Simulation summary

At the r2SCAN+SOC level, the (10-10) surface of Zr6Ga2Al (space group P-62m) (6.5 Å film) shows a DOS near E<sub>F</sub> (about ±0.2 eV) of 1.750 states/eV per atom.
According to DFT-r2SCAN, the (010) orthorhombic MgZr<sub>3</sub>Pt<sub>2</sub>PdAl<sub>2</sub> surface (space group Amm2, #38) (18.6 Å film) has a DOS near E<sub>F</sub> (about ±0.2 eV) of 0.621 states/eV per atom.